DFT results

## BaSrBi in Imm2, (010) facet, slab thickness = 10.6 Å
PET-MAD-S 1.6 (machine-learned potential) results
surface energy: 0.45 J/m²

## AgY in Pm-3m, (110) surface, 15.2 Å film
GGA-PBEsol results
work function: 3.39 eV

## Pt₃NiSi₄ in P2₁/m
GGA-PBEsol results
volume: 14.1 Å³ per atom

## ordered Zn₀.₈₇₅Cd₀.₁₂₅S₀.₂₅Se₀.₂₅Te₀.₅ in Pm
HSE03 results
calculated band gap: 1.19 eV

## ordered Cs₀.₅Rb₁.₅LiInCl₆ in R3m
GGA-PBEsol results
volume: 26.5 Å³ per atom

## RuPdGeSi in P2₁, (100) facet, slab thickness = 9.6 Å
r²SCAN results
work function: 4.39 eV

## chalcopyrite CdSnAs₂
SevenNet-l3i5 (machine-learned potential) results
volume: 29.5 Å³ per atom

## Sb₂STe₂ in R3m, free-standing 2D crystal, 1L nanosheet
SevenNet-l3i5+D3(BJ) (machine-learned potential) results
cleavage energy: 0.46 J/m²

## Si₂GeN₄ in Imma
r2SCAN+D3(BJ)-ATM results
calculated widest gap near the Fermi level: 2.509 eV
calculated gap between filled and empty levels: 2.509 eV

## B₅NP₄ in Cm, neutral missing B atom (site 1 of 5), 30-atom simulation cell, with respect to the elemental phases
PET-OMat-S (machine-learned potential) results
defect formation energy: 3.70 eV

## MoReS₄ in Pm, free-standing 2D crystal, 4 ML
LDA results
density of states within about 0.2 eV of the Fermi level: 0.467 states/eV per atom

## FeNiB₂ in Pmc2₁, (010) facet, slab thickness = 7.8 Å
r²SCAN results
remark: doubtful: it includes the strain energy of another functional's geometry
surface energy: 2.94 J/m²